DFT results

PBEsol gives Ti₃Cu₄Si₂ in P6̄2m, #189 a density of states within about 0.2 eV of the Fermi level of 0.467 states/eV per atom, a shear modulus (Hill average) of 87.56 GPa, a Young's modulus (Hill average) of 222.8 GPa, an elastic constant C11 of 265.0 GPa, an elastic constant C12 of 97.59 GPa and an elastic constant C13 of 126.2 GPa. r²SCAN+rVV10 predicts that Ti₃In in I4/mmm, #139 has a density of states within about 0.2 eV of the Fermi level of 0.803 states/eV per atom and a mean Fermi velocity of 2.703 10⁵ m/s. HSEsol gives BaGa in P63/mmc a density of states within about 0.2 eV of the Fermi level of 0.963 states/eV per atom. HSE03 predicts that NbMo₅ in C2/m, #12 has a density of states within about 0.2 eV of the Fermi level of 0.440 states/eV per atom. optB88-vdW gives the (001) surface plane of LaRhIn₂ in Cmcm, #63 (t_film = 7.9 Å) a density of states within about 0.2 eV of the Fermi level of 0.706 states/eV per atom. HSE06 predicts that Rh₅Zn in P4/mmm, #123 has a density of states within about 0.2 eV of the Fermi level of 0.823 states/eV per atom. BEEF-vdW gives the (110) surface plane of MnFe₂PdNi₂ in P4/mmm, #123 (t_film = 7.4 Å) a density of states within about 0.2 eV of the Fermi level of 0.812 states/eV per atom, a spin polarisation near the Fermi level of -63.15 % and a largest spin moment on one atom of 3.939 μB. PBEsol predicts that the (100) surface plane of PdAuSn₆Sb₂ in C2, #5 (t_film = 17.4 Å) has a density of states within about 0.2 eV of the Fermi level of 0.421 states/eV per atom. r²SCAN gives the (110) surface plane of Ca₅ZnIn₄ in P4/mmm, #123 (t_film = 5.3 Å) (remark: doubtful: the cells may differ in a second way, such as a distortion that only some of them made, so their differences needn't come from the stated change) a density of states within about 0.2 eV of the Fermi level of 0.585 states/eV per atom. r²SCAN predicts that the (100) surface of Ca2Pd3 in P4/mbm (14.0 Å film) has a density of states within about 0.2 eV of the Fermi level of 0.308 states/eV per atom. HISS predicts that BaPdSb₂ in Cmcm, #63 (remark: doubtful) has a density of states within about 0.2 eV of the Fermi level of 0.243 states/eV per atom. r²SCAN predicts that a (110) film of Li2CdSb (about 7 Å thick, with Mg for the outermost Cd) has a density of states within about 0.2 eV of the Fermi level of 0.337 states/eV per atom.